DFT results

crystal  space group  functional  nearest neighbours (Ni–Ni) [Å]  nearest neighbours (Mg–Ni) [Å]  nearest neighbours (Ca–Ni) [Å]
Ni16MgCa2  R3m, no. 160  r²SCAN  2.35  2.39  2.89